Simulation summary

According to HISS, a vacant O site near the interface of amorphous Al<sub>2</sub>O<sub>3</sub> on bixbyite-phase In<sub>2</sub>O<sub>3</sub>(001) (0.0 Å from interface 2 in a-Al<sub>2</sub>O<sub>3</sub>, coordinated by 2 Al and 2 In) (remark: one site in one model; one charge is only metastable; a nearby site is lower; a lower state of another sort isn't counted; includes a wider rearrangement of the stack; not converged with the cell's size; a lower structure may be missing; the same calculation in HSE06 missed its lab check) has a +2/+1 transition level above the VBM of bixbyite In<sub>2</sub>O<sub>3</sub> of 3.67 eV.